First-principles data

When a scheelite-type potassium perruthenate(001) slab (12.6 Å film) is calculated with PBEsol, the specific surface energy is 0.15 J/m^2.
When the (10-10) face of CaY2Cu6 intermetallic in P6/mmm (12.5 Å film) is calculated with SG4 (remark: doubtful: it includes the strain energy of another functional's geometry), the specific surface energy is 1.43 J/m^2.
When the (10-10) face of ZrRh3Ge2 (zirconium rhodium germanide) in P63/mmc (3.7 Å film) is calculated with LDA (remark: doubtful: it includes the strain energy of another functional's geometry), the specific surface energy is 2.18 J/m^2.
When a B5P2AsSb2(100) slab in C2 (7.7 Å film) is calculated with SCAN (remark: doubtful: it includes the strain energy of another functional's geometry), the specific surface energy is 1.89 J/m^2.
We ran r2SCAN+D3(BJ) on a CsTiO6I(11-20) slab in P312 (7.8 Å film) and found that its specific surface energy is 0.71 J/m^2.
We ran HSE06 on the (10-10) face of TaMo7 intermetallic in R-3m (6.4 Å film) (remark: doubtful: it includes the strain energy of another functional's geometry) and found that its specific surface energy is 3.52 J/m^2.
When the (10-11) face of Nb7Mn6 intermetallic in R-3m (12.6 Å film) is calculated with PBEsol, the specific surface energy is 2.99 J/m^2.
We ran HSE06 on the (110) surface of MgYAuCu in F-43m (9.5 Å film) (remark: doubtful: it includes the strain energy of another functional's geometry) and found that its specific surface energy is 1.04 J/m^2.